First-principles data

DFT-r2SCAN predicts that Sr2CuTaO6 in C2/m has an E_f of -2.64 eV atom⁻¹.
DFT-PBE predicts that InCuZr in F-43m has an E_f of -0.24 eV atom⁻¹.
DFT-r2SCAN predicts that PtMg2Si in F-43m has an E_f of -0.37 eV atom⁻¹.
r2SCAN+U predicts that CdMnO2 in R-3m has an E_f of -1.64 eV atom⁻¹.